crystal & system & measured & functional & lattice constant a [Å] & lattice constant c [Å] & density [g/cm³] & mean distance to the nearest neighbour [Å] & shortest distance from Cu to its first shell of neighbours [Å] & longest distance from Cu to its first shell of neighbours [Å] \\
\hline
beta-Cu$_2$HgI$_4$ & -2.4% strain applied along the [110] axis & unstrained Cu2HgI4 (tetragonal (red), I-42m): density = 6.116 g/cm³; unstrained Cu2HgI4 (β, I-42m): a = 6.078, c = 12.254 Å & GGA-PBE & 6.079 & 13.09 & 5.736 & 2.664 & 2.625 & 2.631 \\